Computed values

| formula | space group | system | theory | result |
|---|---|---|---|---|
| Aurivillius-phase calcium bismuth tantalate | Cmc2<sub>1</sub> | - | r²SCAN | formation energy from the elements -2.6 eV per atom |
| Na<sub>2</sub>PdF<sub>5</sub> (sodium palladium fluoride) | C2/m | - | r2SCAN+rVV10 | volume per atom 14 Å³ per atom |
| Pr-Eu compound PrEu | P-6m2 | (10-10) surface | r²SCAN | surface formation energy 0.7 J m-2 |
| CaPb<sub>3</sub>Te<sub>4</sub> (calcium lead telluride) | Cmmm | neutral vacant lead site (Va<sub>Pb</sub>), Pb-rich regime | r2SCAN+rVV10 | formation energy E<sub>f</sub> 2.2 eV |
| Zn<sub>2</sub>GaO<sub>2</sub>N | Cmc2<sub>1</sub> | - | B3LYP | volume per atom 12 Å³ per atom |
| Zr<sub>2</sub>SiN | P6<sub>3</sub>/mmc | - | r2SCANh | formation energy from the elements -1.2 eV per atom |
| K<sub>3</sub>CuS<sub>2</sub> (potassium copper sulfide) | R-3c | - | HSE06 | calculated smallest direct band-gap energy E<sub>g</sub>,dir 3.36 eV; crystal density 2.19 g/cm³; energy relative to the most stable decomposition products -21 meV per atom |
| LiNiSnO<sub>4</sub> (lithium nickel tin oxide) | Imma | start: HSE06 | spin-polarised G0W0@HSE06 | energy of the lowest unoccupied d state relative to the CBM (G0W0 on HSE06) 0.00 eV |